Simulation summary

formula	symmetry	functional	alloy formation enthalpy from the Pmn21 parent compounds Cu2ZnSnS4 and Cu2ZnSnSe4 [meV/atom]
Cu4Zn2Sn2SeS7	Pm	r2SCAN0	3.271